Calculated properties

## KSCl5 (space group C2)
HSE06 hybrid DFT results
magnetic moment: 0.00 μB per atom

## LiV2WO6 (space group R3)
r2SCAN meta-GGA results
magnetic moment: 0.00 μB per atom

## KBi(CO3)2 (space group C2/c)
r2SCAN meta-GGA results
magnetic moment: 0.00 μB per atom

## Mg3Nb6O11 (space group P-3m1)
r2SCAN meta-GGA results
magnetic moment: 0.00 μB per atom